Within PBEsol, CaMnO3 [Cmcm] is found to have a density of 2.961 g/cm³, a mean distance to the nearest neighbour of 1.861 Å, a lattice constant a of 5.508 Å, a lattice constant b of 10.94 Å, a lattice constant c of 5.324 Å and a mean distance from the Ca site to its 5 nearest neighbours of 2.294 Å.

Within r2SCAN, trigonal CuNi2InSb [P3m1, #156] is found to have a density of 8.787 g/cm³, a mean distance to the nearest neighbour of 2.529 Å, a lattice constant a of 4.168 Å, a lattice constant c of 5.244 Å and a mean distance from the Cu site to its 11 nearest neighbours of 2.753 Å.